Computed values

C on O's site next to N on O's site in alpha-Al2O3 [R-3c] (charge +2, spin 1/2, about C1 symmetry, nucleus: Al with 5 O at 1.82 to 2.01 Å and 1 N at 2.25 Å, 3.17 Å from the atom with the most spin) was studied in DD-PBE0 on HSE06 geometries (remark: the isotropic part lacks core polarization), where its ²⁷Al Fermi contact coupling A_iso equals 15.6 MHz and its axial part b of the aluminum-27 hyperfine interaction (A∥ = A_iso + 2b) equals 2.49 MHz.